DFT results

a-SiO$_2$ with 4.1 OH/nm², etch step (*O)2SiF(OH) + HF(g) + H2O(g) → (*O)2SiF2 + H2O(g) + H2O(g) (HF replacing OH, with H2O as the proton's relay), Si site with initial d(Si–F) = 1.59 Å and d(Si–O) = 1.59, 1.61, 1.63 Å, 1.45 nm² supercell by r2SCAN+rVV10 (remark: one patch of a glass that a learned potential made; one site of one small amorphous model; the reference surface relaxed to a lower form; the saddle covers only part of the step; the surface is metastable, as it has a lower form) => lower bound on the imaginary-mode wavenumber of the transition state 190 1/cm
Si(111), with one F on each top Si atom, etch step (*Si)3SiF + H2O(g) + H2O(g) → (*Si)3Si(OH) + HF(g) + H2O(g) (H2O replacing F, with a second H2O as the proton's relay), 1.15 nm² cell by r2SCAN+rVV10 => lower bound on the imaginary-mode wavenumber of the transition state 178 1/cm